Mn3STe2 in P3m1, in the Zn3STe2 lattice by PBEsol+DMFT => largest persistent d-electron local moment in the paramagnet 4.314 μ_B, max. instantaneous d moment 4.373 μ_B
D03-ordered triiron aluminide, (111)-plane biaxial strain: +2% by SCAN+rVV10 => density of electronic states g(E) within roughly 0.2 eV on either side of the Fermi level 0.771 states/eV per atom, average electron speed at the Fermi level 3.328 10⁵ m/s, near-E_F spin polarization -54.28 %, maximum local spin moment 2.563 μ_B [experiment: unstrained Fe3Al (ordered bcc, Fm-3m): ordered moment = 2.14 μB (for Fe, Fe site with eight Fe neighbours)]
C4Cl3CoO4Ge in R3, at a pressure of 1 GPa by HSE06+D3(BJ) => conduction-band effective mass 2.01 m₀
CaMgRh2Si2 in P-3m1 by PBEsol => cell volume per atom 17.2 A^3/atom
Fe3ZnCd2 in P4/mmm by SevenNet-l3i5 (machine-learned potential) => formation energy per atom 0.27 eV per atom
ScTiN in P-6m2, at a pressure of 10 GPa by SCAN+rVV10 (remark: doubtful: the average over energy may be far from the value at the Fermi level itself, and can even change the other way) => density of electronic states g(E) within roughly 0.2 eV on either side of the Fermi level 0.357 states/eV per atom
Mn4Al4Si3Ge in I4mm, spins ferromagnetic by v2-sregTM => net spin moment 0.57 μB per atom
orthorhombic MgSiN2 in Pna21, at 2 GPa by PET-OMAD-S (machine-learned potential) => cell volume per atom 10.6 A^3/atom